Calculations on ScTaCo₂Bi₂ (No. 31) with r2SCAN+rVV10 yield an E_form of -0.25 eV/atom. With WC, we obtain for CoPTe (No. 14) (remark: doubtful: it includes the strain energy of another functional's geometry) an E_form of -0.42 eV/atom.